Within RPBE//rev-vdW-DF2, the reaction CHCHCHCHCHCH* + O* → CHCHCHCCHCH* + OH* on Rh(100) is found to have an activation barrier from the separately adsorbed reactants of 1.66 eV.